DFT results

tetragonal Cd2OSe (I-42d, No. 122), (110) surface plane, film 5.9 angstroms in thickness
functional: DFT-HSE06
surface energy: 0.45 J/m^2